First-principles data

Calculations on Sn₅W₈O₂₂ (P6₃/m) with DFT-r2SCAN yield an energy of the self-trapped electron level below the conduction band edge of 0.55 eV and an E_ST (electron) of 0.21 eV.
With DFT-r2SCAN, we obtain for CaZrGeO₅ (P-1) an energy of the self-trapped electron level below the conduction band edge of 2.48 eV, an E_ST (electron) of 0.39 eV and a Zr-centered electron polaron level depth of 0.00 eV.
With DFT-r2SCAN, we obtain for CuNbO₃ (C2/m) an energy of the self-trapped electron level below the conduction band edge of 0.53 eV, an E_ST (electron) of 0.23 eV and a Cu-centered electron polaron level depth of 0.00 eV.
Calculations on La₃SnO₆ (R-3) with DFT-r2SCAN yield an energy of the self-trapped electron level below the conduction band edge of 2.41 eV, an E_ST (electron) of 1.33 eV and a Sn-centered electron polaron level depth of 2.41 eV.
With DFT-r2SCAN, we obtain for YVO4 (I41/amd) an energy of the self-trapped electron level below the conduction band edge of 1.28 eV, an E_ST (electron) of 0.39 eV and a small electron polaron binding energy on a metal or metalloid site of 0.39 eV.
Calculations on ZnC6O8N2·2H2O (C2/c) with r2SCAN+rVV10 yield an energy of the self-trapped electron level below the conduction band edge of 1.24 eV and an E_ST (electron) of 0.61 eV.
Calculations on Y₂Mo₄O₁₅ (P2₁/c) with DFT-r2SCAN yield an energy of the self-trapped electron level below the conduction band edge of 1.60 eV and an E_ST (electron) of 0.68 eV.
With DFT-r2SCAN, we obtain for LiSi₂N₃ (Cmc2₁) an energy of the self-trapped electron level below the conduction band edge of 2.78 eV, an E_ST (electron) of 0.60 eV and a small electron polaron binding energy on a metal or metalloid site of 0.00 eV.
Calculations on PbTi3O7 (P21/m) with r2SCAN+rVV10 yield an energy of the self-trapped electron level below the conduction band edge of 0.76 eV, an E_ST (electron) of 0.25 eV and a Ti-centered electron polaron level depth of 0.76 eV.
Calculations on double perovskite Ca₃WO₆ with DFT-r2SCAN yield an energy of the self-trapped electron level below the conduction band edge of 1.42 eV and an E_ST (electron) of 0.46 eV.
Calculations on Sn2WO5 (P21/c) with r2SCAN+rVV10 yield an energy of the self-trapped electron level below the conduction band edge of 1.02 eV, an E_ST (electron) of 0.32 eV and a W-centered electron polaron level depth of 1.02 eV.
Calculations on Sr₅Ta₄O₁₅ (P-3m1) with DFT-r2SCAN yield an energy of the self-trapped electron level below the conduction band edge of 0.98 eV, an E_ST (electron) of 0.33 eV and a Ta-centered electron polaron level depth of 0.98 eV.
With DFT-r2SCAN, we obtain for Ba3Mo2O9 (R-3c) an energy of the self-trapped electron level below the conduction band edge of 1.50 eV, an E_ST (electron) of 0.57 eV and a small electron polaron binding energy on a metal or metalloid site of 0.57 eV.
Calculations on orthorhombic CaZrO3 (Pnma) with DFT-r2SCAN yield an energy of the self-trapped electron level below the conduction band edge of 0.74 eV, an E_ST (electron) of 0.05 eV and a small electron polaron binding energy on a metal or metalloid site of 0.05 eV.
Calculations on orthorhombic Sc₂W₃O₁₂ with DFT-r2SCAN yield an energy of the self-trapped electron level below the conduction band edge of 1.83 eV and an E_ST (electron) of 0.54 eV.
With DFT-r2SCAN, we obtain for RbNbSBr₄ (C2) an energy of the self-trapped electron level below the conduction band edge of 0.62 eV, an E_ST (electron) of 0.18 eV and a small electron polaron binding energy on a metal or metalloid site of 0.18 eV.